| Formula | Space group | Theory | Calculated direct band gap [eV] | Bandgap calculated with spin–orbit coupling (SOC) [eV] |
|---|---|---|---|---|
| CsKGeBr4 | I4mm | DFT-HSE06 | 1.67 | 1.60 |